1. Na (space group Im-3m), (111) surface, 4.8 Å film: DFT-HSE06 theoretical electronic band gap 0.00 eV [expt.: bulk Na (bcc, Im-3m): band gap = 0 eV (a metal, no gap)]
2. CrIr3 (space group Pm-3m): HSE03 density of states within about 0.4 eV of the Fermi energy 0.557 states/eV per atom, degree of spin polarisation around EF 33.89 %, maximum local spin moment 2.891 μ_B
3. orthorhombic Ir4SnPb3 (space group Imm2, no. 44): DFT-PBEsol formation energy 0.16 eV atom⁻¹
4. triclinic Li4MoO5 (space group P-1, no. 2), point defect Br_O (site 2 of 5), 1 in every 20 substituted: BEEF-vdW total magnetic moment per cell 0.999 μ_B
5. tetragonal Pd5BiAs (space group P4/mmm, no. 123), point defect Bi_As×, 28-atom simulation cell: DFT-PBEsol density of states within about 0.4 eV of the Fermi energy 0.527 states/eV per atom
6. orthorhombic La4As2TeS (110) surface (space group Imma, no. 74), 9.2 Å thick film: DFT-HSE06 (remark: doubtful: it includes the strain energy of another functional's geometry) surface energy γ 0.52 J m⁻²
7. Sc4Rh2CoZn (space group R-3m), Ir substituting for Rh, 1 in 8: DFT-PBEsol ΔE_sub -0.20 eV
8. tetragonal Y6ZnGeN8 (space group P-42m, no. 111), point defect Si_Ge, 1 in every 4 substituted: DFT-HSE06 ΔE_sub -1.90 eV
9. Pd4Ag (space group Immm), (001) surface, 6.9 Å film: N12 E_vac − EF 4.67 eV
10. tetragonal Ba2MgZn3Si4 (space group P-4m2, no. 115), point defect Pb_Si (site 1 of 3), with 12.5% lead: DFT (LDA) (remark: doubtful) density of states within about 0.4 eV of the Fermi energy 0.278 states/eV per atom
11. tetragonal Ta5Nb3Mn4In4 (space group I4mm, no. 107): DFT-PBEsol density of states within about 0.4 eV of the Fermi energy 0.727 states/eV per atom, enthalpy of mixing ΔH_mix from the P4/mmm end members Nb2MnIn and Ta2MnIn -0.572 meV atom⁻¹
12. tetragonal PdAu3Cu4Sn4 (space group I4mm, no. 107): DFT-r2SCAN reflectivity at 589 nm 72.18 %, index of refraction at 589 nm 1.917, extinction coefficient at 589 nm 4.366, index of refraction at 193 nm 1.049, extinction coefficient at 193 nm 1.806
13. AuCu2 (space group I41/amd), (001) surface, 23.0 Å film: r2SCAN+rVV10+SOC E_vac − EF 4.84 eV
14. Ga2BAs3 (space group I-4m2), (100) surface, 7.5 Å film: DFT-r2SCAN electron affinity χ 4.46 eV
15. Mg3PtPd, (001) film, about 9 Å thick ({110} on the underlying tetragonal axes): DFT-r2SCAN E_vac − EF 4.14 eV
16. orthorhombic Ag3PSe4 (100) surface (space group Pmn21, no. 31), 3.9 Å thick film: DFT (LDA) electron affinity χ 4.44 eV